The reaction O-H* + MoCl5 → O-MoCl4* + HCl at a full inhibitor layer of butanoic acid (bound by nPrCOOH + OH* → C4H7O2* + H2O; 3.4 per nm²), less one molecule per cell, on amorphous SiO₂ surface with an OH density of 4.1 nm⁻² (1.45 nm² surface unit cell, gas-phase pressure of 10 Pa) was studied in transition-state theory on rev-vdW-DF2//r2SCAN+rVV10 (remark: not checked against measurements; an unconfirmed saddle; one patch of a glass that a learned potential made; the separated products may be too high; the slab has a lower form; with estimated vibrations), where its log10 of the net rate per site in s⁻¹, ignoring competing reactions (250 °C) equals -0.2, its log10 of the net rate per site in s⁻¹, ignoring competing reactions (400 °C) equals -0.3 and its log10 of the net rate per site in s⁻¹, ignoring competing reactions (550 °C) equals -0.4.